Simulation summary

With HSE06, we obtain for Rb2Li2CeO4 (C2/m) a calculated Eg of 4.2 eV.
With HSE06, we obtain for Sc5TlS8 (C2/m, monoclinic) a calculated Eg of 2.4 eV.
Calculations on Li5NCl2 (R-3m, rhombohedral) with GW (G0W0 from r2SCAN) yield a calculated Eg of 4.0 eV.
Calculations on CsPuCl6 (P-31c) with HSE06 yield a calculated Eg of 2.2 eV.
Calculations on YAsSe (P4/nmm, tetragonal) with HSE06 yield a calculated Eg of 0.0 eV.
With HSE06, we obtain for Y3ONSe2 (C2/m) a calculated Eg of 3.0 eV.
With HSE06, we obtain for V16CrO41 (Pmm2, orthorhombic) a calculated Eg of 0.5 eV.
Calculations on Y4SiSe2S (P2/m) with r²SCAN yield a calculated Eg of 0.0 eV.
Calculations on C13H9ClN2O2 (P2_1, monoclinic) with HSE06 yield a calculated Eg of 2.8 eV.
With HSE06, we obtain for Nb2MnSr3O9 (P-3m1, trigonal) a calculated Eg of 2.4 eV.
With r²SCAN, we obtain for TiUNa2O6 (R3, rhombohedral) a calculated Eg of 2.5 eV.
With HSE06, we obtain for IrBa2S (P2_1/m, monoclinic) a calculated Eg of 0.0 eV.
Calculations on KSb3O5 (P21/c) with r²SCAN yield a calculated Eg of 3.5 eV.
Calculations on Rh2LaO6 (P-31m, trigonal) with HSE06 yield a calculated Eg of 0.5 eV.
Calculations on NiZnLa2O6 (R-3, rhombohedral) with r2SCAN+U yield a calculated Eg of 1.3 eV.
Calculations on MgV2Br6 (C2/m) with r2SCAN+U+rVV10 yield a calculated Eg of 3.1 eV.
With HSE06, we obtain for 2H delafossite CuYO2 a calculated Eg of 4.0 eV. Measurements on CuYO2 (phase not stated) find an optical gap of 3.5 eV.
Calculations on Ca2Ge3O8 (C2/m) with r²SCAN yield a calculated Eg of 3.9 eV.
With HSE06, we obtain for SnInS2Br (P2_1/m, monoclinic) a calculated Eg of 2.0 eV.
Calculations on O3-VNaS2 with HSE06 yield a calculated Eg of 1.4 eV.
With HSE06, we obtain for TlAgCd2F8 (Pmmm) a calculated Eg of 0.9 eV.
Calculations on Ni2DyP2 (I4/mmm, tetragonal) with r²SCAN (remark: 4f levels left out) yield a calculated Eg of 0.0 eV.
With HSE06, we obtain for U3Na9Si4O20F2 (P2/m, monoclinic) a calculated Eg of 2.0 eV.
Calculations on potassium aluminium tetrafluoride (P2_1/m, monoclinic) with HSE06 yield a calculated Eg of 9.4 eV.